DFT results

A niobium-on-carbon substitution in 3C-SiC (F-43m, #216) (relaxed off-site Nb configuration, +1 charge state) was studied in PBEsol (partly with r2SCAN force constants) + T-matrix (remark: not checked against measurements; the defect's scattering is probably a little low; a weak resonance can come from the cell's size; from a small supercell, whose images affect the defect strongly), where its phonon-scattering resonance frequency f_res equals 3.7 THz.